Calculated properties

molybdenum tungsten silicide MoWSi4 in No. 129 | GGA-PBE | second-order elastic constant C44 195.7 GPa
ruthenium palladium silicide RuPdSi4 in No. 166 | PET-OMat-S (machine-learned potential) | second-order elastic constant C44 20.52 GPa | Poisson's ratio ν_H in the Hill approximation 0.443 | aggregate compressional wave velocity V_P 5.478 km s⁻¹ | transverse wave speed c_T in a polycrystalline solid 1.754 km s⁻¹ | θ_D^el 237.7 K
Co3V2Si4 in P-3m1 | PET-OMat-S (machine-learned potential) | second-order elastic constant C44 58.16 GPa | Poisson's ratio ν_H in the Hill approximation 0.334
wurtzite CdS in No. 186 | PET-OMAD-S (machine-learned potential) | second-order elastic constant C44 14.49 GPa | Poisson's ratio ν_H in the Hill approximation 0.374 | aggregate compressional wave velocity V_P 4.121 km s⁻¹ | transverse wave speed c_T in a polycrystalline solid 1.851 km s⁻¹ | θ_D^el 213.3 K; vs experimental value: C44 14.9 GPa (hexagonal, single crystal, constant electric field), Poisson's ratio 0.38 (hexagonal, polycrystal, 293 K), longitudinal speed of sound 4.24 km/s (wurtzite), transverse speed of sound 1800 m/s, or 1.8 km/s (hexagonal, class 6mm, piezoelectrically stiffened shear mode v4D), Debye temperature 220 K (wurtzite)
TaNbN in P31m | MACE-MPA-0 (machine-learned potential) | second-order elastic constant C44 96.48 GPa | Poisson's ratio ν_H in the Hill approximation 0.342 | aggregate compressional wave velocity V_P 5.937 km s⁻¹ | transverse wave speed c_T in a polycrystalline solid 2.912 km s⁻¹ | θ_D^el 407.2 K
Al2AsSb in P3m1 | MACE-MPA-0 (machine-learned potential) | second-order elastic constant C44 25.84 GPa
Ni-Cu-Sn compound Ni3Cu3Sn2 in No. 187 | MACE-MPA-0 (machine-learned potential) | second-order elastic constant C44 49.64 GPa | Poisson's ratio ν_H in the Hill approximation 0.330
Ge2TeSe in R3m | PET-OMat-S (machine-learned potential) | second-order elastic constant C44 25.07 GPa | Poisson's ratio ν_H in the Hill approximation 0.239 | aggregate compressional wave velocity V_P 3.255 km s⁻¹ | transverse wave speed c_T in a polycrystalline solid 1.907 km s⁻¹ | θ_D^el 212.2 K
GaAlNP in No. 156 | GGA-PBEsol | second-order elastic constant C44 50.74 GPa | Poisson's ratio ν_H in the Hill approximation 0.289 | empirically estimated Vickers hardness 8.521 GPa | aggregate compressional wave velocity V_P 7.007 km s⁻¹ | transverse wave speed c_T in a polycrystalline solid 3.818 km s⁻¹ | θ_D^el 511.9 K
vanadium cobalt silicide VCoSi in No. 216 | GGA-PBE | second-order elastic constant C44 112.2 GPa | Poisson's ratio ν_H in the Hill approximation 0.269 | aggregate compressional wave velocity V_P 7.598 km s⁻¹ | transverse wave speed c_T in a polycrystalline solid 4.270 km s⁻¹ | θ_D^el 597.9 K
Cd2Zn3S3Se2 in No. 160 | MACE-MPA-0+D3(BJ) (machine-learned potential) | second-order elastic constant C44 16.43 GPa | Poisson's ratio ν_H in the Hill approximation 0.351 | aggregate compressional wave velocity V_P 4.309 km s⁻¹ | transverse wave speed c_T in a polycrystalline solid 2.064 km s⁻¹ | θ_D^el 242.7 K
Cd4SSeTe2 in R3m | GGA-PBEsol | second-order elastic constant C44 12.55 GPa | Poisson's ratio ν_H in the Hill approximation 0.361 | aggregate compressional wave velocity V_P 3.446 km s⁻¹ | transverse wave speed c_T in a polycrystalline solid 1.609 km s⁻¹ | θ_D^el 173.1 K
zirconium tungsten titanium carbide Zr3WTiC5 in No. 160 | SevenNet-l3i5 (machine-learned potential) | second-order elastic constant C44 174.0 GPa | Poisson's ratio ν_H in the Hill approximation 0.261
ThGeSe in I4/mmm | PET-OMat-S (machine-learned potential) | second-order elastic constant C44 54.16 GPa | Poisson's ratio ν_H in the Hill approximation 0.236
NiClI in No. 160 | LDA | second-order elastic constant C44 7.61 GPa | largest on-site spin moment 1.162 μ_B | Poisson's ratio ν_H in the Hill approximation 0.276
Ti4AlSi3 in I4/mmm | MACE-MPA-0 (machine-learned potential) | second-order elastic constant C44 95.03 GPa | Poisson's ratio ν_H in the Hill approximation 0.334
Al4PAs2Sb in R3m | MACE-MPA-0 (machine-learned potential) | second-order elastic constant C44 29.68 GPa | Poisson's ratio ν_H in the Hill approximation 0.311 | empirically estimated Vickers hardness 4.935 GPa | aggregate compressional wave velocity V_P 5.785 km s⁻¹ | transverse wave speed c_T in a polycrystalline solid 3.030 km s⁻¹ | θ_D^el 350.1 K
Rb2SBr3I3 in No. 160 | PET-MAD-S 1.6 (machine-learned potential) | second-order elastic constant C44 6.24 GPa | frequency of the highest optical mode at Γ in the computed cell 280.0 1/cm | Poisson's ratio ν_H in the Hill approximation 0.258 | aggregate compressional wave velocity V_P 2.286 km s⁻¹ | transverse wave speed c_T in a polycrystalline solid 1.305 km s⁻¹ | θ_D^el 130.5 K
Ga6As5Sb in No. 146 | GFN1-xTB (tight binding) | second-order elastic constant C44 22.55 GPa | Poisson's ratio ν_H in the Hill approximation 0.287 | empirically estimated Vickers hardness 4.183 GPa
Cd2In2AlGaO8 in R3m | MACE-MPA-0 (machine-learned potential) | second-order elastic constant C44 29.88 GPa | frequency of the highest optical mode at Γ in the computed cell 652.0 1/cm
SnAlInGeO6 in No. 146 | SevenNet-0 (machine-learned potential) | second-order elastic constant C44 33.16 GPa | frequency of the highest optical mode at Γ in the computed cell 611.1 1/cm | ΔE_mix vs. R3 SnIn2GeO6 and R3 SnAl2GeO6 -20.50 meV atom⁻¹ | Poisson's ratio ν_H in the Hill approximation 0.351 | aggregate compressional wave velocity V_P 5.540 km s⁻¹ | transverse wave speed c_T in a polycrystalline solid 2.658 km s⁻¹
barium iron tantalum oxide Ba2FeTaO6 in No. 123 | SevenNet-l3i5 (machine-learned potential) | second-order elastic constant C44 90.88 GPa | Poisson's ratio ν_H in the Hill approximation 0.247
ZnCdHfSnO6 in No. 146 | MACE-MPA-0 (machine-learned potential) | second-order elastic constant C44 72.46 GPa | frequency of the highest optical mode at Γ in the computed cell 707.7 1/cm | ΔE_mix vs. R3 Zn2HfSnO6 and R3 Cd2HfSnO6 14.08 meV atom⁻¹
FeCoP in P-62m | PET-OMat-S (machine-learned potential) | second-order elastic constant C44 107.0 GPa | frequency of the highest optical mode at Γ in the computed cell 433.5 1/cm | Poisson's ratio ν_H in the Hill approximation 0.291 | aggregate compressional wave velocity V_P 6.910 km s⁻¹ | transverse wave speed c_T in a polycrystalline solid 3.752 km s⁻¹ | θ_D^el 561.6 K